First-principles data

gaseous VMe3, name: trimethylvanadium by r2SCAN-D4//ωB97X-D3(BJ) (remark: not checked against measurements) => vertical ionization energy 7.65 eV, adiabatic ionization energy (the cation is rearranged) 6.73 eV, vertical electron affinity 0.72 eV, adiabatic electron affinity 0.99 eV, anion vertical detachment energy 1.20 eV
gaseous AlCpH, name: (cyclopentadienyl)hydridoaluminium by r2SCAN-D4//ωB97X-D3(BJ) (remark: not checked against measurements) => vertical ionization energy 6.57 eV, adiabatic ionization energy 5.48 eV, vertical electron affinity 0.10 eV, adiabatic electron affinity (the anion is rearranged) 0.93 eV, anion vertical detachment energy (the anion is rearranged) 1.80 eV
gaseous Pd(allyl)(NH2), name: (allyl)(amido)palladium by r2SCAN-D4//ωB97X-D3(BJ) (remark: not checked against measurements) => vertical ionization energy 7.85 eV, adiabatic ionization energy 7.39 eV, vertical electron affinity 0.14 eV, adiabatic electron affinity 0.59 eV, anion vertical detachment energy 0.95 eV
gaseous WCl5(AsH3), name: (arsine)pentachlorotungsten by PBE0-D3(BJ)//ωB97X-D3(BJ) (remark: not checked against measurements) => vertical ionization energy 8.23 eV, adiabatic ionization energy 8.02 eV, vertical electron affinity 2.98 eV, adiabatic electron affinity 3.24 eV, anion vertical detachment energy 3.50 eV
gaseous GaCl(OH2), name: aquachlorogallium by r2SCAN-D4//ωB97X-D3(BJ) (remark: not checked against measurements) => vertical ionization energy 9.24 eV, adiabatic ionization energy 8.50 eV, adiabatic electron affinity (the anion is in loosely held pieces) 0.44 eV, anion vertical detachment energy (the anion is in loosely held pieces) 0.92 eV
gaseous AlCl3(C2H4), name: trichloro(ethylene)aluminium by B2GP-PLYP-D3(BJ)//ωB97X-D3(BJ) (remark: not checked against measurements) => vertical ionization energy 11.10 eV, vertical electron affinity 0.00 eV, adiabatic electron affinity 1.83 eV, anion vertical detachment energy 3.10 eV
gaseous Hf(NH2)2(NMe2), name: diamido(dimethylamido)hafnium by r2SCAN-D4//ωB97X-D3(BJ) (remark: not checked against measurements) => vertical ionization energy 5.82 eV, adiabatic ionization energy 5.64 eV, vertical electron affinity -0.01 eV, adiabatic electron affinity 0.10 eV, anion vertical detachment energy 0.33 eV
gaseous Ir(MeCp)(C2H4), name: (ethylene)(methylcyclopentadienyl)iridium by B2GP-PLYP-D3(BJ)//ωB97X-D3(BJ) (remark: not checked against measurements) => vertical ionization energy 7.04 eV, adiabatic ionization energy 6.72 eV, vertical electron affinity 0.51 eV, adiabatic electron affinity 0.77 eV, anion vertical detachment energy 1.04 eV
gaseous GaCl2, name: gallium dichloride by B2GP-PLYP-D3(BJ)//ωB97X-D3(BJ) (remark: not checked against measurements) => vertical ionization energy 9.28 eV, adiabatic ionization energy 8.11 eV, vertical electron affinity 2.37 eV, adiabatic electron affinity 3.03 eV, anion vertical detachment energy 3.60 eV
gaseous CdCl2, name: cadmium dichloride by B2GP-PLYP-D3(BJ)//ωB97X-D3(BJ) => vertical ionization energy 11.25 eV
gaseous TiH3(SH), name: trihydrido(sulfanyl)titanium by B2GP-PLYP-D3(BJ)//ωB97X-D3(BJ) (remark: not checked against measurements) => vertical ionization energy 10.52 eV, adiabatic ionization energy (the cation is rearranged) 7.56 eV, vertical electron affinity 1.33 eV, adiabatic electron affinity 1.80 eV, anion vertical detachment energy 2.03 eV
gaseous AlH3(PH3), name: trihydrido(phosphine)aluminium by B2GP-PLYP-D3(BJ)//ωB97X-D3(BJ) (remark: not checked against measurements) => vertical ionization energy 10.22 eV, adiabatic ionization energy 9.01 eV, adiabatic electron affinity (the anion is in loosely held pieces) 0.04 eV, anion vertical detachment energy (the anion is in loosely held pieces) 2.71 eV
gaseous OH, name: hydroxyl radical by r2SCAN-D4//ωB97X-D3(BJ) (remark: not checked against measurements) => vertical ionization energy 13.11 eV, adiabatic ionization energy 12.99 eV, vertical electron affinity 1.61 eV, anion vertical detachment energy 1.62 eV
gaseous WO2Br2, name: dibromodioxotungsten by ωB97M-V//ωB97X-D3(BJ) (remark: not checked against measurements) => vertical ionization energy 11.46 eV, adiabatic ionization energy 11.29 eV, vertical electron affinity 1.90 eV, adiabatic electron affinity 2.44 eV, anion vertical detachment energy 3.05 eV
gaseous TaOCl, name: chlorooxotantalum by r2SCAN-D4//ωB97X-D3(BJ) (remark: not checked against measurements; a ground state's spin is unsure; lacks the spin-orbit correction) => vertical ionization energy 7.98 eV, adiabatic ionization energy 7.83 eV, vertical electron affinity 1.52 eV, adiabatic electron affinity 1.65 eV
gaseous ScCl2I, name: dichloroiodoscandium by r2SCAN-D4//ωB97X-D3(BJ) (remark: not checked against measurements) => vertical ionization energy 9.80 eV, adiabatic ionization energy 9.54 eV, adiabatic electron affinity 1.98 eV
gaseous Ta(CH2Ph)Cl4, name: (benzyl)tetrachlorotantalum by B2GP-PLYP-D3(BJ)//ωB97X-D3(BJ) (remark: not checked against measurements) => vertical ionization energy 8.89 eV, adiabatic ionization energy 8.22 eV, vertical electron affinity 1.83 eV, adiabatic electron affinity 2.10 eV, anion vertical detachment energy 2.31 eV
gaseous InH(OH), name: hydrido(hydroxo)indium by PBE0-D3(BJ)//ωB97X-D3(BJ) (remark: not checked against measurements) => vertical ionization energy 8.10 eV, adiabatic ionization energy 7.12 eV, vertical electron affinity 1.24 eV, adiabatic electron affinity 1.64 eV, anion vertical detachment energy 2.02 eV
gaseous HfCl(NMe2)2, name: chlorobis(dimethylamido)hafnium by r2SCAN-D4//ωB97X-D3(BJ) (remark: not checked against measurements) => vertical ionization energy 6.22 eV, adiabatic ionization energy 5.99 eV, vertical electron affinity 0.25 eV, adiabatic electron affinity 0.30 eV, anion vertical detachment energy 0.47 eV
gaseous PCl2Br, name: bromodichlorophosphine by CCSD(T)//ωB97X-D3(BJ) => vertical ionization energy 10.23 eV
gaseous HCN, name: hydrogen cyanide by r2SCAN-D4//ωB97X-D3(BJ) (remark: this method's mean absolute error is over its lab check's limit) => vertical ionization energy 13.66 eV
gaseous TaCl4(acac), name: (acetylacetonato)tetrachlorotantalum by B2GP-PLYP-D3(BJ)//ωB97X-D3(BJ) (remark: not checked against measurements) => vertical ionization energy 9.61 eV, adiabatic ionization energy 8.98 eV, vertical electron affinity 1.84 eV, adiabatic electron affinity 2.29 eV, anion vertical detachment energy 2.60 eV
gaseous BH2(AsH3), name: (arsine)dihydridoboron by ωB97M-V//ωB97X-D3(BJ) (remark: not checked against measurements; the neutral has a lower form) => vertical ionization energy 6.63 eV, adiabatic ionization energy 6.45 eV, adiabatic electron affinity (the anion is rearranged) 3.56 eV
gaseous BiPh2, name: diphenylbismuth by r2SCAN-D4//ωB97X-D3(BJ) (remark: not checked against measurements) => vertical ionization energy 6.71 eV, adiabatic ionization energy 6.67 eV, vertical electron affinity 1.36 eV, adiabatic electron affinity 1.47 eV, anion vertical detachment energy 1.45 eV
gaseous AlClBr2, name: dibromochloroaluminium by PBE0-D3(BJ)//ωB97X-D3(BJ) => vertical ionization energy 10.65 eV, adiabatic ionization energy 10.36 eV
gaseous AlF3(CO), name: carbonyltrifluoroaluminium by ωB97M-V//ωB97X-D3(BJ) (remark: not checked against measurements; unsure, as CCSD(T) disagrees) => vertical ionization energy 14.07 eV
gaseous TeO, name: tellurium monoxide by PBE0-D3(BJ)//ωB97X-D3(BJ) (remark: not checked against measurements) => vertical ionization energy 9.44 eV, adiabatic ionization energy 9.44 eV, vertical electron affinity 1.57 eV, anion vertical detachment energy 1.74 eV
gaseous CoF4, name: cobalt tetrafluoride by CCSD(T)//ωB97X-D3(BJ) (remark: not checked against measurements) => vertical ionization energy 14.87 eV
gaseous MnF4, name: manganese tetrafluoride by B2GP-PLYP-D3(BJ)//ωB97X-D3(BJ) (remark: not checked against measurements; the double hybrid and the other functionals disagree; spin-contaminated) => vertical ionization energy 14.07 eV
gaseous NbI2, name: niobium diiodide by CCSD(T)//ωB97X-D3(BJ) (remark: not checked against measurements) => vertical ionization energy 8.06 eV, adiabatic ionization energy 7.66 eV, adiabatic electron affinity 1.94 eV
gaseous NClBr2, name: dibromochloroamine by ωB97M-V//ωB97X-D3(BJ) => vertical ionization energy 9.87 eV
gaseous As(OEt), name: ethoxoarsenic by ωB97M-V//ωB97X-D3(BJ) (remark: not checked against measurements) => vertical ionization energy 8.09 eV, adiabatic ionization energy 7.78 eV, vertical electron affinity 0.76 eV, adiabatic electron affinity 0.89 eV, anion vertical detachment energy 0.98 eV